Computed values

Calculations on NV⁻ in 3C-SiC with side Sn and back Sn at (+1.2, +0.6, 0)% strain, 4.9% ¹³C and 2.5% ²⁹Si with r2SCAN hyperfine tensors in a cluster-correlation expansion (single nuclei) yield a spin dephasing time T2* of 0.410 µs.
Calculations on the NV⁻ defect with a pair of cap-site Ge atoms in 0.57% ¹³C diamond strained by (+1%, +1%, 0%) with r2SCAN hyperfine tensors in a cluster-correlation expansion yield a spin dephasing time T2* of 3.27 µs and a T2,echo of 1.70 ms.